Computed values

- Mo at the (10-12)[1-210] symmetric tilt grain boundary of hcp Ru, 0.69 nm² per solute atom: r²SCAN (remark: this method missed its lab check) segregation energy from a substitutional site in bulk Ru (negative if bound) (most stable site) -0.26 eV